First-principles data

formula & space group & case & theory & result \\
\hline
cerium oxytelluride & I4/mmm & (103) slab & r2SCAN & surface energy 0.68 J/m2 \\
Sr$_{2}$Zr$_{3}$O$_{8}$ & C2/m & - & r2SCAN & density 4.79 g/cm³; energy above competing phases 62 meV/atom; cohesive energy 6.90 eV/atom \\